According to RPBE, Pt 2-atom cluster supported on TiN(111) with a complete F layer occupying the next layer of N sites (best structure found, including reacted configurations) (remark: the same calculation in r2SCAN+rVV10 missed its lab check; may include a change of the surface itself; it reacts with the surface, and a lower structure may well be missing; an idealized termination) has an energy released per atom when isolated adatoms aggregate into the cluster (positive if exothermic) of 1.55 eV, an E_form per atom (vs. bulk metal) of 0.87 eV and a per-atom atomisation energy of the adsorbed cluster into gas-phase atoms, leaving the clean slab of 3.95 eV.
According to HSE06+D3(BJ)//r²SCAN+rVV10, Sn_2 on unpassivated Si(100) p(2×2) (buckled-dimer reconstruction) (putative global minimum, unreacted with the surface) (remark: the same calculation in r2SCAN+rVV10 missed its lab check; may include a change of the surface itself; the program warned about an electronic state) has an energy released per atom when isolated adatoms aggregate into the cluster (positive if exothermic) of 0.26 eV and an energy required to detach a single atom from the cluster onto the bare surface as an isolated adatom of 0.52 eV.